1. hexagonal TaB$_{2}$ (P6/mmm), iron diffusion via vacancies, substituting for Ta, as a complex with a vacant Ta site: optB86b-vdW on r2SCAN geometries μ(Fe) at the transition state 0 μB